HSE06 on r²SCAN geometries gives an O atom (neighbours Ga at 1.93 Å (which has 5 O), Ga at 1.97 Å (4 O), Ga at 1.97 Å (5 O), Zn at 2.09 Å (4 O); 3.61 Å from the defect) at an O vacancy holding one H (charge 0; as H on metal; the missing O was bonded to 1 In, 2 Ga and 1 Zn; nearest metals Ga at 1.8 Å, Zn at 2.1 Å, In at 2.3 Å, Ga at 2.5 Å and Ga at 3.5 Å) in amorphous multicomponent oxide with In, Ga and Zn cations in a mole ratio of 1:4:1 (remark: not checked against measurements; a learned potential made the glass; it may ionize in a larger cell; this form is never the stable one in HSE06) a ¹⁷O isotropic hyperfine coupling constant of -103 MHz, a principal ¹⁷O hyperfine coupling constant of smallest magnitude of -93.0 MHz, an oxygen-17 principal hyperfine parameter A of intermediate magnitude of -94.0 MHz and an oxygen-17 principal hyperfine parameter A of largest magnitude of -122 MHz.